DFT results

Compound, Symmetry, System, Method, Volume [Å³ per atom]
Sc3S2, "R-3m, No. 166", uniaxial strain ∥ [0001]: +1.2%, SevenNet-l3i5 (machine-learned potential), 19.4
HfScAu8Zn2, "P-1, No. 2", -, HSE06, 17.6